Task: estimate the MACE-MPA-0 (machine-learned potential) result for Cr3Cs2KTe6 (space group C2/m, monoclinic).
Answer: polycrystalline shear modulus in the Voigt-Reuss-Hill approximation 20.07 GPa, Hill-averaged Young's modulus 50.16 GPa, highest zone-center phonon frequency of the computed cell 214.8 cm-1, enthalpy of mixing ΔH_mix from the R-3m end members CsCrTe2 and KCrTe2 7.441 meV/atom, Poisson's ratio (Voigt–Reuss–Hill average) 0.250 and v_L (polycrystal) 3.399 km/s

Task: estimate the r²SCAN result for Bi2CaCdP2Sr4 (space group P4/mmm, tetragonal).
Answer: polycrystalline shear modulus in the Voigt-Reuss-Hill approximation 22.90 GPa, Hill-averaged Young's modulus 56.79 GPa, elastic modulus C11 84.77 GPa, elastic modulus C12 9.97 GPa, elastic modulus C13 9.90 GPa and elastic modulus C33 99.19 GPa